Simulation summary

Q: What does PET-OMAD-S (machine-learned potential) give for Ag₃In₂GaSe₆ (space group C2/m)?
A: The shear modulus (Hill average) is 24.26 GPa, the Young's modulus (Hill average) is 65.22 GPa, the highest zone-centre vibration of the computed cell is 169.9 cm⁻¹, the energy of mixing from AgInSe2 and AgGaSe2 in the R-3m structure is 4.908 meV/atom, the Poisson's ratio (Hill average) is 0.344 and the longitudinal speed of sound in a polycrystal is 3.760 km/s.